First-principles data

formula; symmetry; functional; result
Rh2GaAl8; C2/m; DFT (r2SCAN); "nearest-neighbour Al–Al distance 2.43 angstrom; closest Rh–Al contact distance 2.52 angstrom; closest Ga–Al contact distance 2.61 angstrom"
monoclinic BaSr2I6 (barium strontium iodide); C2/m; r2SCAN+rVV10; "closest Sr–I contact distance 3.28 angstrom; closest Ba–I contact distance 3.42 angstrom"